Simulation summary

| Crystal | System | Functional | Remark | Result |
|---|---|---|---|---|
| bare Ag(111) surface | etch step HF(g) → F (on 1 Ag) + H (on 3 Ag) (HF breaking its H-F bond), periodic surface cell, 1.15 nm² in area | RPBE//r2SCAN+rVV10 | not checked against measurements | activation energy from the adsorbed state 1.46 eV; transition-state energy vs. reactants at infinite separation 1.48 eV; reverse reaction barrier 0.40 eV |
| Cu self-diffusion along the Σ9 (114)[1-10] symmetric tilt grain boundary in fcc Cu | - | RPBE | the same calculation in r2SCAN missed its lab check | Q along [1-10] (formation + migration) 0.99 eV; Q along [22-1] (formation + migration) 1.27 eV; minimum activation energy over directions, referenced to bulk diffusion -0.70 eV |
| gas-phase ion-pair formation e⁻ + SiMe2Ph → SiMePh⁺ + CH3⁻ + e⁻ | - | ωB97M-V//ωB97X-D3(BJ) | not checked against measurements | Eth (thermochemical, 0 K) 9.95 eV |
| one added water molecule (whole or as two hydroxyls) in amorphous In-Zn oxide (In:Zn = 2:1) | at a site beside a void where it rests at charge 0 as two hydroxyls, with O bonded to In at 2.20 Å, In at 2.31 Å, In at 2.40 Å, and O bonded to Zn at 2.02 Å, In at 2.26 Å | HSE06 (relaxed in HSE06) | a learned potential made the glass; not checked against measurements, and a related check on crystals missed; one site in one model | reaction energy for dissociation of the molecule into two hydroxyls -0.28 eV |
| gas-phase reaction W(NtBu)2(NMe2)2 + SiH4 → W(NtBu)2H(NMe2) + SiH3(NMe2) | - | transition-state theory on PBE0-D3(BJ) | not checked against measurements; a lower saddle may have been missed | log10 of the pseudo-first-order rate coefficient (s⁻¹) at 200 °C under 100 Pa of the co-reactant -4.1; log10 of the pseudo-first-order rate coefficient (s⁻¹) at 300 °C under 100 Pa of the co-reactant -3.2; log10 of the pseudo-first-order rate coefficient (s⁻¹) at 400 °C under 100 Pa of the co-reactant -2.5 |
| F on O's site in amorphous InGaZnO4 of low density (4.75 g/cm³) | at an O site originally bonded to Ga at 1.86 Å, Ga at 1.89 Å, In at 2.23 Å | DFT-r2SCAN | a learned potential made the glass; not checked against measurements; one site in one model | reaction energy ΔE for V_O (charge 0) + ½F2 → filled site (charge +1) with EF at the conduction band minimum (negative if favourable) -4.82 eV; reaction energy ΔE for V_O (charge +2) + ½F2 → filled site (charge +1) with EF at the conduction band minimum (negative if favourable) -4.95 eV |
| OH-covered monoclinic HfO2(-111) (2.3 terminal OH nm⁻², 2.3 bridging OH nm⁻²) | band of the antisymmetric deformation of CH3 bonded to C (2 modes per cell) at the reacting site after the step OH* + EtSH → SEt* + H2O, computational cell 1.3 nm² in area | DFT-PBEsol | not checked against measurements; the product may have lower forms | integrated IR absorption intensity per cell, polarised along the surface normal 6.7 km/mol |
| the gas-phase dissociative ionization e⁻ + PtCl2(CO)2 → PtCl2(CO) + CO⁺ + 2 e⁻ | - | ωB97M-V//ωB97X-D3(BJ) | not checked against measurements | Eth (thermochemical, 0 K) 15.94 eV |
| single Ni atom on suspended 1H-MoS2 monolayer with a nearest opposite-face pair of S vacancies at 2% biaxial tension | - | HSE06+rVV10 on r2SCAN+rVV10 geometries | not checked against measurements; the top is a crossing of two electronic states | penetration barrier through the sheet from the landing site 1.36 eV |
| pristine Mo(110) | surface Mo atom (bonded to 10 Mo, and to O and Ru of the adsorbate; level with the adsorbate-free surface's top heavy atom; one of 3 alike) beside reacted RuO4 (split into ORu (on Mo) and 3 × O (on Mo)), adsorbed at an areal density of 0.89/nm² | PBEsol ΔSCF on r2SCAN+rVV10 geometries | its lab check passed, but had no case like this; other products may be lower | binding energy of the Mo 3d5/2 photoemission line (zero at the Fermi level, calibrated using one measured line) 227.88 eV; Mo 3d5/2 core-level shift with respect to the substrate line -0.02 eV |
| splitting of chemisorbed CH2CHCHC into adsorbed CHCHCHC and a hydrogen adatom on Si-terminated C54-type TiSi2(111) | - | harmonic transition-state theory on optB88-vdW//rev-vdW-DF2 | the same calculation in rev-vdW-DF2 missed its lab check on barriers; the surface itself rearranges | log10 kf(200 °C) in s⁻¹ 4.9; log10 kf(300 °C) in s⁻¹ 6.4; log10 kf(400 °C) in s⁻¹ 7.5; log10 of the reverse rate constant in s⁻¹ at 300 °C, per site at unit coverages 7.1 |
| Ir(CH2CHCH2)2(CH2CCH2) on the Si-terminated IrSi(011) surface (axes b < a < c) | - | optB88-vdW//rev-vdW-DF2 | the same calculation in rev-vdW-DF2 missed its lab check | formation energy relative to Ir(s), CH4(g) and H2(g) 7.72 eV |